Computed values

compound & symmetry & case & measured & theory & result \\
\hline
monoclinic In4Y3N7 & C2/m & - & - & mBJ & conduction-band effective mass 0.23 m0 \\
trigonal Zn3MgO4 & P3m1 & +1% biaxial strain in the (0001) plane & - & rigid-ion Morse (force field) & elastic strain energy 1.162 meV atom⁻¹; average in-plane stress (σxx + σyy)/2 (tensile > 0) 1.545 GPa \\
tetragonal Pb2KTlI6 & P4/mmm & on the lattice of CsKPb2I6 & - & PBEsol & average nearest-neighbor distance ⟨dNN⟩ 3.362 Å; ⟨dNN⟩ (Tl site, 12-fold coordination) 4.292 Å \\
fcc copper & - & - & density = 8.92 g/cm³ (cubic, 293 K), a = 3.61 Å (fcc, 298 K) & PBEsol & D_calc 9.395 g/cm³; average nearest-neighbor distance ⟨dNN⟩ 2.514 Å; a 3.555 Å; ⟨dNN⟩ (Cu site, 12-fold coordination) 2.514 Å \\